Formula  System  Theory  Remark  Gibbs energy rise at 25 °C (between the two points that set ωB97M-V's barrier) [kJ/mol]
the aqueous cleavage of the Hf-O bond of Hf(OH)3-OAl(OH)2(H2O) (a cluster model of doped or mixed HfO2) by water  3 further explicit waters, in pure water, hydrolysis  B3LYP-D4/C-PCM  this method missed its lab check; the metal has fewer neighbors than in many solids, so may react far more easily than its film; the metal may hold too few waters; ωB97M-V's barriers on metals are below measured ones; forms with a further bridge, which can be much lower, were left out  50.3
the aqueous cleavage of the Si-Si bond of Si(OSiH3)(SiH3)2-SiH3 (a cluster model of silicon under its native oxide) by OH⁻  3 further explicit waters, etchant at 1 mol/L, associative path  B3LYP-D4/C-PCM  this method missed its lab check; rough, as its top isn't a saddle  34.5
the aqueous oxidation of the Si-H bond of Si(OSiH3)(SiH3)2-H (a cluster model of silicon's native oxide) by HO2⁻  3 further explicit waters, etchant at 1 mol/L, multistep oxidation  B3LYP-D4/C-PCM  this method missed its lab check  37.8
NH₃-mediated Si–N bond cleavage in the Si(NH₂)₃-NHSiH₃ cluster model of SiN_x in water  extra explicit waters: 3, etchant: 1 M, mechanism: associative  B3LYP-D4/C-PCM  this method missed its lab check; ωB97M-V's Si-N barriers are far below those from measured etch rates  113.5
H₂SO₄-mediated Ga–O bond scission in the Ga₂O₃ model cluster Ga(OH)₂(H₂O)-OGa(OH)₂(H₂O) in water  via initial addition of the incoming ligand to the metal, 1 M etchant as a preformed complex, 3 added explicit waters  B3LYP-D4/C-PCM  this method missed its lab check; the metal has fewer neighbors than in many solids, so may react far more easily than its film; the metal may hold too few waters; ωB97M-V's barriers on metals are below measured ones; forms with a further bridge, which can be much lower, were left out  55.2
water attack on Si(OH)F₂-OH with Si–O bond rupture under aqueous conditions  associative reaction in pure water with 3 more waters included explicitly  B3LYP-D4/C-PCM  this method missed its lab check; a lower path may exist  63.6
wet-etch step in which HF and H₃O⁺ in water jointly break the Si-O bond of the SiO₂ cluster model Si(OSiH₃)₂(OH)-OH  reactants plus 3 explicit H2O, preformed etchant complex conc. 1 M, associative mechanism  B3LYP-D4/C-PCM  this method missed its lab check  72.6
aqueous reaction of the OH⁻ ion with In(OH)₂(H₂O)–OSi(OH)₃ (a molecular model of indium silicate) to cleave the In–O linkage  hydrolysis reaction, 3 additional explicit waters, etchant concentration 1 mol/L  B3LYP-D4/C-PCM  this method missed its lab check; the metal has fewer neighbors than in many solids, so may react far more easily than its film; the metal may hold too few waters; ωB97M-V's barriers on metals are below measured ones; forms with a further bridge, which can be much lower, were left out  19.8
aqueous cleavage of the Si-F bond of Si(SiH3)3-F (a cluster model of silicon after a halogen's etch) by HO2⁻ (keeping its O-O bond)  extra explicit waters: 3, etchant: 1 M, mechanism: associative  B3LYP-D4/C-PCM  this method missed its lab check  39.0
reaction Si(OH)₃-SiH₃ + HF (Si-Si cleavage, aqueous, Si cluster model)  extra explicit waters: 4, etchant: 1 M, mechanism: associative  B3LYP-D4/C-PCM  this method missed its lab check  86.4
aqueous cleavage of the Si-Si bond of SiH3-SiH3 (a cluster model of silicon) by water (helped by HF)  3 additional explicit water molecules, 1 M etchant, direct pathway without adduct formation  B3LYP-D4/C-PCM  this method missed its lab check  151.3
OH⁻-mediated Ge–Si bond scission in the SiGe model cluster Ge(SiH₃)₂F-SiH₃ in water  extra explicit waters: 3, etchant: 1 M, mechanism: associative  B3LYP-D4/C-PCM  this method missed its lab check; ωB97M-V's barriers for Ge and SiGe are far above those from measured etch rates  135.1
HF₂⁻-induced Ge–Ge cleavage of Ge(GeH₃)F₂-GeH₃ in water (cluster model for Ge)  extra explicit waters: 3, etchant: 1 M, mechanism: associative  B3LYP-D4/C-PCM  this method missed its lab check; the vibrations don't confirm a saddle; B3LYP-D4 and ωB97M-V disagree, so the saddle may be misplaced; ωB97M-V's barriers for Ge and SiGe are far above those from measured etch rates  161.7
Si nitride Si-N bond cleavage by OH⁻ (Si(NHSiH₃)(NH₂)₂-NH₂ cluster, aqueous phase)  extra explicit waters: 3, etchant: 1 M, mechanism: associative  B3LYP-D4/C-PCM  this method missed its lab check; ωB97M-V's Si-N barriers are far below those from measured etch rates  73.6
wet-chemical oxidation of the Ge-H bond in a Ge(SiH₃)₂F-H cluster representing SiGe by aqueous HO₂⁻  multistep oxidation in 1 M etchant with 3 extra explicit solvent waters  B3LYP-D4/C-PCM  this method missed its lab check; ωB97M-V's barriers for Ge and SiGe are far above those from measured etch rates  92.5
aqueous cleavage of the Si-O bond of Si(OH)3-OH by OH⁻  extra explicit waters: 3, etchant: 1 M, mechanism: associative  B3LYP-D4/C-PCM  this method missed its lab check  63.5
water-induced Ge–O bond scission in aqueous Ge(OGeH₃)(OH)₂-OGeH₃ (a molecular model of GeO₂)  associative reaction in pure water with 3 more waters included explicitly  B3LYP-D4/C-PCM  this method missed its lab check  62.0
wet chemical oxidation of the In-As bond in InAs (cluster model InCl₂(H₂O)-AsH₂) by aqueous Br₂  extra explicit H2O: 3, etchant: 1 mol/L, mechanism: one-step oxidation  B3LYP-D4/C-PCM  this method missed its lab check; rough, as its top isn't a saddle; the metal has fewer neighbors than in many solids, so may react far more easily than its film; the metal may hold too few waters; ωB97M-V's barriers on metals are below measured ones  10.6
aqueous cleavage of the Zn-O bond of Zn(OH)(H2O)2-OZn(OH)(H2O)2 (a cluster model of an oxide of In, Ga, Zn or Sn, such as IGZO or ITO) by F⁻  3 additional explicit water molecules, 1 M etchant, pathway in which the metal first binds the incoming group  B3LYP-D4/C-PCM  this method missed its lab check; the metal has fewer neighbors than in many solids, so may react far more easily than its film; the metal may hold too few waters; ωB97M-V's barriers on metals are below measured ones; forms with a further bridge, which can be much lower, were left out  30.4
aqueous cleavage of the Si-H bond of Si(OH)-H on an edge of a ten-atom cage cut from silicon and capped with H, as on a (100) face (a cluster model of silicon) by HF2⁻  extra explicit waters: 3, etchant: 1 M, mechanism: associative  B3LYP-D4/C-PCM  this method missed its lab check  93.5
the aqueous cleavage of the Ga-P bond of Ga(OH)2(H2O)-PH2 (a cluster model of GaP) by water  4 further explicit waters, in pure water, hydrolysis  B3LYP-D4/C-PCM  this method missed its lab check; the metal has fewer neighbors than in many solids, so may react far more easily than its film; the metal may hold too few waters; ωB97M-V's barriers on metals are below measured ones  64.6
aqueous cleavage of the Ge-O bond of Ge(OH)3-OSiH3 (a cluster model of SiGe's oxide) by NH2OH (by its O)  extra explicit waters: 3, etchant: 1 M, mechanism: associative  B3LYP-D4/C-PCM  this method missed its lab check  60.0
reaction of the SiO₂ model cluster Si(OH)₃-OSiH₃ with two molecules of HF in water that breaks the Si–O bond  reactants plus 3 explicit H2O, preformed etchant complex conc. 1 M, associative mechanism  B3LYP-D4/C-PCM  this method missed its lab check  62.0
wet-chemical oxidation of the Si-H bond in a SiH₂(GeH₃)-H cluster representing SiGe by aqueous HO₂⁻  multistep oxidation in 1 M etchant with 3 extra explicit solvent waters  B3LYP-D4/C-PCM  this method missed its lab check  81.7
the aqueous cleavage of the Si-O bond of Si(OH)F2-OSiH3 (a cluster model of SiO2) by F⁻  1 further explicit water, etchant at 1 mol/L, associative path  B3LYP-D4/C-PCM  this method missed its lab check; with so few waters the separated reactants lie too high, so the etchant seems too reactive  80.0
the aqueous cleavage of the Si-O bond of Si(OH)3-OH by HF2⁻  1 further explicit water, etchant at 1 mol/L, associative path  B3LYP-D4/C-PCM  this method missed its lab check; with so few waters the separated reactants lie too high, so the etchant seems too reactive  47.9
the aqueous cleavage of the Sc-O bond of Sc(OH)2(H2O)-OSc(OH)2(H2O) (a cluster model of Sc2O3) by HCl  3 further explicit waters, etchant at 1 mol/L, its parts already together, a path on which the metal first binds the new group  B3LYP-D4/C-PCM  this method missed its lab check; the metal has fewer neighbors than in many solids, so may react far more easily than its film; the metal may hold too few waters; ωB97M-V's barriers on metals are below measured ones; forms with a further bridge, which can be much lower, were left out  54.9
aqueous Hf-O scission with H₂O₂ as the etching species (no O-O cleavage, Hf(OH)₂F-OHf(OH)₃ cluster for HfO₂)  3 additional explicit water molecules, 1 M etchant, pathway in which the metal first binds the incoming group  B3LYP-D4/C-PCM  this method missed its lab check; the metal has fewer neighbors than in many solids, so may react far more easily than its film; the metal may hold too few waters; ωB97M-V's barriers on metals are below measured ones; forms with a further bridge, which can be much lower, were left out  43.5
HF-mediated Y–O bond scission in the Y₂O₃ model cluster Y(OH)₂(H₂O)-OY(OH)₂(H₂O) in water  3 additional explicit water molecules, 1 M etchant, pathway in which the metal first binds the incoming group  B3LYP-D4/C-PCM  this method missed its lab check; the metal has fewer neighbors than in many solids, so may react far more easily than its film; the metal may hold too few waters; ωB97M-V's barriers on metals are below measured ones; forms with a further bridge, which can be much lower, were left out  34.4
breaking of the Hf-O bond by HCl(aq) in hafnium silicate modeled as the cluster Hf(OH)₃-OSi(OH)₃  via initial addition of the incoming ligand to the metal, 1 M etchant as a preformed complex, 3 added explicit waters  B3LYP-D4/C-PCM  this method missed its lab check; rough, as its top isn't a saddle; the metal has fewer neighbors than in many solids, so may react far more easily than its film; the metal may hold too few waters; ωB97M-V's barriers on metals are below measured ones; forms with a further bridge, which can be much lower, were left out  61.1
wet-etch step in which aqueous HF₂⁻ breaks the Si(OH)₂-Si bond on a Si(100)-like edge of the H-capped Si10 cage  extra explicit waters: 3, etchant: 1 M, mechanism: associative  B3LYP-D4/C-PCM  this method missed its lab check  59.2
splitting of the silicon–hydrogen bond of Si(GeH₃)F₂–H (a cluster mimicking SiGe) by HF dissolved in water  extra explicit waters: 3, etchant: 1 M, mechanism: associative  B3LYP-D4/C-PCM  this method missed its lab check  68.0